crystal  symmetry  theory  X-ray linear dichroism (XLD) at the boron K edge [Mb]
Mg3SiB2O12C2  R-3, #148  BSE on r2SCAN  29.30
Mg3(BO3)F3  P63/m  BSE on r2SCAN  27.40
MgAlBO6C  P2/c, #13  BSE on r2SCAN  28.50